Calculated properties

[PET-MAD-S 1.6 (machine-learned potential)] Mg2Cd2ZnSe5 [Imm2]: shear modulus (Hill average) = 19.37 GPa, Young's modulus (Hill average) = 51.49 GPa, Poisson's ratio (Hill average) = 0.329, longitudinal speed of sound in a polycrystal = 4.068 km/s, transverse speed of sound in a polycrystal = 2.052 km/s, elastic Debye temperature = 229.8 K
[PET-OMat-S (machine-learned potential)] NbMo₅Pt₂ [#115]: shear modulus (Hill average) = 75.28 GPa, Young's modulus (Hill average) = 204.4 GPa, elastic constant C11 = 394.6 GPa, elastic constant C12 = 166.0 GPa, elastic constant C13 = 157.6 GPa, elastic constant C33 = 400.1 GPa
[PBEsol] Ba₄Mg₂Sb₃As [#8]: shear modulus (Hill average) = 19.00 GPa, Young's modulus (Hill average) = 47.97 GPa, Poisson's ratio (Hill average) = 0.262, longitudinal speed of sound in a polycrystal = 3.497 km/s, transverse speed of sound in a polycrystal = 1.985 km/s
[MACE-MPA-0 (machine-learned potential)] MgZn5CdO7 [Cm]: shear modulus (Hill average) = 37.52 GPa, Young's modulus (Hill average) = 101.7 GPa, highest zone-centre vibration of the computed cell = 542.4 cm⁻¹, energy of mixing from MgZn6O7 and MgCd6O7 in the Imm2 structure = 6.902 meV/atom, Poisson's ratio (Hill average) = 0.355, longitudinal speed of sound in a polycrystal = 5.631 km/s